Computed values

HISS predicts that an O vacancy with added H near the interface of amorphous Al2O3 on amorphous SiO2 (2.1 Å into the amorphous Al2O3 from interface 1) (remark: one site in one model; shallow levels aren't counted; the passivant doesn't stay bonded at the defect; the defect moves or rebonds away from this site; includes a wider rearrangement of the stack; its depth differs with its charge) has a stable charge with the Fermi level at the VBM of amorphous Al2O3 of 3 e and a stable charge with the Fermi level at the CBM of amorphous Al2O3 of -1 e.